Simulation summary

With HSE06, we obtain for elemental tin in Cmcm a theoretical band gap of 0.35 eV. As measured, Sn (α (gray tin)) has a band gap of 0.0 eV.

With PBEsol+D3, we obtain for zinc metasilicate in R32 (-1% biaxial strain parallel to (0001)) a theoretical band gap of 3.33 eV.

With PBEsol, we obtain for Mg2CdAs2O8 in P-1 (on the lattice of Mg2CuAs2O8) a theoretical band gap of 2.67 eV.

Calculations on Pb5GeO8 in P-1 (at the lattice parameters of SnPb5O8) with HSE06 yield a theoretical band gap of 3.21 eV.

Calculations on CsTaF6 in R-3 (on the lattice of TlTaF6) with LDA yield a theoretical band gap of 6.52 eV.

Calculations on HgLi2SiS3Se in Cm (Cm configuration, 67% heteroatomic pairs) with SCAN0 yield a theoretical band gap of 3.47 eV.

With HSE06, we obtain for Al2Co2Ir2CuHf in P-4m2 (+3% biaxial strain parallel to (001)) a theoretical band gap of 0.00 eV.

Calculations on C10H8N2O2 in P2_1/c with LDA yield a theoretical band gap of 2.98 eV.

Calculations on InCr6P in Pm-3 with r2SCAN+rVV10 yield a theoretical band gap of 0.00 eV.

Calculations on BiCuO2 in Pma2 (P = 10 GPa) with LDA (remark: doubtful: the gap is so narrow that the bands may be crossed or inverted) yield a theoretical band gap of 0.04 eV.

With HSE06, we obtain for Ni2Rh4Ti2B in I4/mmm (+2% axial strain in the [110] direction) a theoretical band gap of 0.00 eV.

Calculations on Pb7SSe4Te2 in R-3m (+1.6% uniaxial strain along [11-20]) with HSE06 yield a theoretical band gap of 0.84 eV.

Calculations on Sn3Pb4S7 in Imm2 (-3% axial strain in the [100] direction) with AM05 yield a theoretical band gap of 0.00 eV.

With mTASK, we obtain for MnCs3O4 in I-42m (at the lattice parameters of Cs3ReO4) a theoretical band gap of 2.27 eV.

Calculations on MoW5Ta6 in Immm with HSE06 yield a theoretical band gap of 0.00 eV.

With HSEsol+SOC, we obtain for Mo2Ta3Nb4 in P-3m1 (P = 8 GPa) a theoretical band gap of 0.00 eV.